Computed values

Formula  Symmetry  Case  Theory  Remark  Result
O8 Pb1 Sn3  Cmmm  -  r²SCAN+rVV10  -  cell volume per atom 12.4 Å³/atom
Ge2 Pd1 Tm5  Cmcm  -  revTPSS  4f moments left out  net magnetization 0.00 μ_B/atom
Ca1 O4 Pu1  C2/m  -  HSE06  the magnetic order is undecided  net magnetization 0.33 μ_B/atom
Co3Cu6Ag2Au2Al6  I4/mmm  -  r²SCAN  -  incompressibility 149 GPa
Ba8 O22 V7  C2/m  -  r²SCAN+U  the magnetic order is undecided  largest local moment 1.52 Bohr magnetons; saturation magnetisation μ_0M_s 0.15 T; lowest energy among non-FM spin configurations, referenced to FM 1 meV per magnetic atom
Gd3 O6 Y1  R-3  -  r²SCAN+U ΔSCF, scaled to measurement  -  estimated lowest 4f→5d absorption energy of Ce³⁺ 3.16 eV
Ag14 Ba14 P1 Sb13  P-6  -  HSEsol  -  calculated bandgap energy 0.46 eV
Li2 Mg7 O11 Zn3  P4/mmm  -  r²SCAN  -  net magnetization 0.00 μ_B/atom
Al2 As1 Sb1  Pmn21  -  r²SCAN+rVV10  -  shear modulus of elasticity 38 GPa; Young modulus 95 GPa
Al3 In1 P4  P-43m  (331)-oriented surface  r²SCAN  may be polar  surface energy γ 1.16 J/m^2
Ge1 N24 Sc27  P3m1  -  r²SCAN  -  E_f -2.04 eV per atom
coesite (SiO2)  -  ion: Cu, by: interstitial, directions: 1  r²SCAN (on a learned potential's structures, which DFT didn't relax again where its forces were small, with any size correction from that potential's own relaxations)  -  lowest energy barrier for long-range migration of interstitial Cu 0.29 eV
Ge5 Pt7 Sb2 Ti5 W1  P1  -  r²SCAN  -  cell volume per atom 18.9 Å³/atom
B1 Li2 O4 Pr1  I-42m  -  r²SCAN  4f moments left out  net magnetization 0.00 μ_B/atom
As2 Br1 Cu1 F1 In1 O4  P-1  -  r²SCAN+rVV10  -  cell volume per atom 16.6 Å³/atom
Cu1 Ni1 P6  Pn-3  (111)-oriented surface, spin-restricted  r²SCAN  -  surface energy γ 0.82 J/m^2
Cu15TaNb4S20  P-42m  -  HSE06  -  calculated bandgap energy 2.63 eV
Ag1 Cu4 Hf1  F-43m  -  r²SCAN  -  net magnetization 0.00 μ_B/atom
MgNi2O4  I41/amd  -  HSE06  the magnetic order is undecided  net magnetization 0.29 μ_B/atom
Ag3Zn4  P63/m  (10-10) surface  r²SCAN  -  E_vac − EF 4.46 eV
Fe2 Ru8 Si3 Sn2 Ti5  C2/m  (20-1)-oriented surface, spin-restricted  r²SCAN+rVV10  -  surface energy γ 2.85 J/m^2
NaLi3GeO4  I41/a  -  r²SCAN  -  theoretical density 3.11 g/cm^3; energy relative to the most stable decomposition products -5 meV/atom; cohesive energy of the solid 4.42 eV per atom
Ac1 Ge1 Pb1  Cmcm  (010)-oriented surface  r²SCAN  -  surface energy γ 0.65 J/m^2
Ru10 Sr1 Ta19  P4/mmm  -  r²SCAN  -  cell volume per atom 16.9 Å³/atom